Simulation summary

Q: What does DFT-r2SCAN give for Na₃AlF₆ (sodium aluminum fluoride) (space group P2₁/c, monoclinic)?
A: The mean electron effective mass is 0.57 electron masses.